DFT results

Q: What does optB88-vdW//rev-vdW-DF2 give for H elimination from cyclo[CH2CHCHCHCHCH]* to give C6H6* and H* on the (111) facet of Ni (remark: the same calculation in rev-vdW-DF2 missed its lab check)?
A: The activation barrier from the adsorbed reactant is 0.44 eV.

Task: estimate the RPBE//rev-vdW-DF2 result for the reaction Ru(Me-amd)2(CO)* → Ru(Me-amd)2* + CO* on Ru(10-11) (Me-amd: N,N'-dimethylacetamidinate).
Answer: activation barrier from the adsorbed reactant 0.22 eV

Task: estimate the optB88-vdW//rev-vdW-DF2 result for the reaction cyclo[CH2CH2CHCHCH]* → CpH* + H* on Pt(111) (remark: the same calculation in rev-vdW-DF2 missed its lab check).
Answer: activation barrier from the adsorbed reactant 0.81 eV

Q: What does optB88-vdW//rev-vdW-DF2 give for the reaction Al(C2H5)3* → Al(C2H5)2* + C2H5* on Al-terminated θ-CuAl2(001) precovered with 2.2 dmap per nm² (1.83 nm² cell, dmap: 1-dimethylamino-2-propoxide) (remark: the same calculation in rev-vdW-DF2 missed its lab check on clean surfaces' barriers; the surface itself rearranges; it may split as it lands; the layer rearranges into a higher form than its reference, and a lower one may exist)?
A: The activation barrier from the adsorbed reactant is 0.91 eV.

Task: estimate the rev-vdW-DF2 result for the reaction Al(CH3CH(CH3)O)(N(CH3)2)2* → Al(CH3CH(CH3)O)(N(CH3)2)* + N(CH3)2* on Al-terminated Al3Ti(110) (remark: this method missed its lab check).
Answer: activation barrier from the adsorbed reactant 0.66 eV and energy of the transition state relative to the gas-phase reactant -2.36 eV

Task: estimate the r²SCAN+rVV10//rev-vdW-DF2 result for the elementary step AlBrCl* → AlBr* + Cl* on the Al-terminated (110) surface of γ-TiAl (remark: the same calculation in rev-vdW-DF2 missed its lab check; the slab's lower magnetic state isn't used).
Answer: activation barrier from the adsorbed reactant 0.38 eV

Q: What does RPBE//rev-vdW-DF2 give for the dissociation of adsorbed PO into adsorbed O and P on the Ru/Si-terminated (110) surface of CsCl-type RuSi?
A: The activation barrier from the adsorbed reactant is 0.96 eV.

Task: estimate the RPBE//rev-vdW-DF2 result for the dissociation of adsorbed SiH3SiH2SiH2 into adsorbed SiH2SiH2 and SiH3 on the Si-terminated (112) surface of tetragonal WSi2.
Answer: activation barrier from the adsorbed reactant 0.81 eV

Q: What does rev-vdW-DF2 give for the reaction AlH2F* → AlHF* + H* on Al-terminated Al3Ta(110) (remark: this method missed its lab check; the top lies below the separated reactants or products)?
A: The activation barrier from the adsorbed reactant is 0.48 eV and the energy of the transition state relative to the gas-phase reactant is -1.55 eV.

Q: What does RPBE//rev-vdW-DF2 give for the reaction Mo(PhEt)2* → Mo(cyclo[C(CHCH3)CHCHCHCHCH])(PhEt)* + H* on Mo(110) precovered with 0.6 PhEt per nm² (1.75 nm² cell, PhEt: ethylbenzene) (remark: the reactant is unbound in this method, so this means little)?
A: The activation barrier from the adsorbed reactant is 0.21 eV.

Task: estimate the r²SCAN+rVV10//rev-vdW-DF2 result for the dissociation of adsorbed CoO into adsorbed Co and O on Co(0001) (remark: the same calculation in rev-vdW-DF2 missed its lab check; the saddle has no imaginary mode on a rigid slab).
Answer: activation barrier from the adsorbed reactant 0.19 eV

Q: What does rev-vdW-DF2 give for CH2NH2(ads) → CH2NH(ads) + H(ads) on the W(110) surface (remark: this method missed its lab check)?
A: The activation barrier from the adsorbed reactant is 0.94 eV.

Task: estimate the rev-vdW-DF2 result for the reaction Mo(N(CH3)2)4(NH2)* → Mo(N(CH3)2)4(NH)* + H* on Mo/N-terminated β-Mo2N(001) (remark: this method missed its lab check).
Answer: activation barrier from the adsorbed reactant 1.12 eV

Task: estimate the r²SCAN+rVV10//rev-vdW-DF2 result for SiI2OC(CH3)(CHC(CH3)(O))_ads → acac_ads + SiI2_ads on IrSi(011) (Si termination, b < a < c) (acac: acetylacetonate) (remark: the same calculation in rev-vdW-DF2 missed its lab check).
Answer: activation barrier from the adsorbed reactant 1.37 eV

Q: What does RPBE//rev-vdW-DF2 give for the reaction CH3* → CH2* + H* on Al/Rh-terminated RhAl(110)?
A: The activation barrier from the adsorbed reactant is 0.70 eV.

Task: estimate the r²SCAN+rVV10//rev-vdW-DF2 result for dissociation of adsorbed SiH2Cl2 into SiHCl2* and H* on Si-terminated NiSi2(111) (remark: the same calculation in rev-vdW-DF2 missed its lab check).
Answer: activation barrier from the adsorbed reactant 0.56 eV and energy of the transition state relative to the gas-phase reactant 0.19 eV

Q: What does RPBE//rev-vdW-DF2 give for the reaction SiCl* → Cl* + Si* on Si-terminated ZrSi2(021) (axes c < a < b)?
A: The activation barrier from the adsorbed reactant is 0.93 eV.

Task: estimate the rev-vdW-DF2 result for dissociation of adsorbed Al(C2H5)F into Al(C2H5)* and F* on Al-terminated RuAl(100) (remark: this method missed its lab check).
Answer: activation barrier from the adsorbed reactant 0.81 eV

Task: estimate the r²SCAN+rVV10//rev-vdW-DF2 result for the reaction Ti(N(CH3)2)3(NH2)(Cp)* → Ti(N(CH3)2)3(Cp)* + NH2* on N/Ti-terminated TiN(100) (remark: the same calculation in rev-vdW-DF2 missed its lab check).
Answer: activation barrier from the adsorbed reactant 1.00 eV

Q: What does RPBE//rev-vdW-DF2 give for SiCl2CH3* → CH3* + SiCl2* on Si-terminated TaSi2(10-12)?
A: The activation barrier from the adsorbed reactant is 0.81 eV.

Q: What does optB88-vdW//rev-vdW-DF2 give for the CH2CCHCHCHCHCC* → CH2CCHCH* + CHCHCC* reaction on silicon-terminated PtSi(011) (axes b < a < c) (remark: the same calculation in rev-vdW-DF2 missed its lab check; a much lower path may exist)?
A: The activation barrier from the adsorbed reactant is 2.09 eV.

Q: What does optB88-vdW//rev-vdW-DF2 give for the elementary step SiBr2CH3* + * → SiBrCH3* + Br* on tetragonal MoSi2(112) with Si termination (remark: the same calculation in rev-vdW-DF2 missed its lab check)?
A: The activation barrier from the adsorbed reactant is 0.53 eV.

Q: What does optB88-vdW//rev-vdW-DF2 give for the reaction Al(CH3CH(CH2)CH3)(Cp)* → Al(Cp)* + CH3CH(CH2)CH3* on Al/Sc-terminated Al3Sc(111) (remark: the same calculation in rev-vdW-DF2 missed its lab check)?
A: The activation barrier from the adsorbed reactant is 0.73 eV.

Q: What does optB88-vdW//rev-vdW-DF2 give for CHC(O)O(ads) → CC(O)O(ads) + H(ads) on the Ir(211) surface (remark: the same calculation in rev-vdW-DF2 missed its lab check; the saddle has no imaginary mode on a rigid slab; the saddle is mainly another motion than the bond's breaking)?
A: The activation barrier from the adsorbed reactant is 0.87 eV.

Task: estimate the rev-vdW-DF2 result for the reaction Ta(N(CH3)2)3N* → Ta(N(CH3)2)3* + N* on N-terminated ε-TaN(10-11) (remark: this method missed its lab check; a lower path, on which other bonds change too, may exist).
Answer: activation barrier from the adsorbed reactant 2.09 eV

Task: estimate the r²SCAN+rVV10//rev-vdW-DF2 result for surface decomposition of SiBrCl* to SiCl* + Br* on the Si termination of TiSi2(111) in the C54 phase (remark: the same calculation in rev-vdW-DF2 missed its lab check; the saddle has no imaginary mode on a rigid slab; the saddle is mainly another motion than the bond's breaking).
Answer: activation barrier from the adsorbed reactant 0.55 eV

Task: estimate the optB88-vdW//rev-vdW-DF2 result for the reaction Al(CH3)(Cp)* → Al(CH3)* + (Cp)* on Al/Ni-terminated NiAl(110) (remark: the same calculation in rev-vdW-DF2 missed its lab check; the saddle is mainly another motion than the bond's breaking).
Answer: activation barrier from the adsorbed reactant 0.30 eV

Task: estimate the r²SCAN+rVV10//rev-vdW-DF2 result for the reaction CNH* → CN* + H* on Si-terminated Mo5Si3(110) (remark: the same calculation in rev-vdW-DF2 missed its lab check).
Answer: activation barrier from the adsorbed reactant 0.78 eV

Q: What does rev-vdW-DF2 give for the reaction Rh(Me-amd)(CO)* → Rh(Me-amd)* + CO* on Rh(111) (Me-amd: N,N'-dimethylacetamidinate) (remark: this method missed its lab check; an earlier saddle may be higher; the top lies below the separated reactants or products)?
A: The activation barrier from the adsorbed reactant is 0.42 eV.

Q: What does r²SCAN+rVV10//rev-vdW-DF2 give for dissociation of adsorbed SiH2Br into SiH2* and Br* on Si-terminated Mo3Si(110) (remark: the same calculation in rev-vdW-DF2 missed its lab check)?
A: The activation barrier from the adsorbed reactant is 0.03 eV.

Task: estimate the rev-vdW-DF2 result for the reaction CH3N(CH2)CH2CH2N(CH3)CH3* → CH3N(CH2)CH2CHN(CH3)CH3* + H* on Co/Si-terminated CoSi(100) (remark: this method missed its lab check).
Answer: activation barrier from the adsorbed reactant 1.06 eV

Q: What does r²SCAN+rVV10//rev-vdW-DF2 give for the reaction SiH2Br2* → SiH2Br* + Br* on Si-terminated NbSi2(10-12) (remark: the same calculation in rev-vdW-DF2 missed its lab check; it probably has a faster way to split)?
A: The activation barrier from the adsorbed reactant is 0.10 eV and the energy of the transition state relative to the gas-phase reactant is -0.94 eV.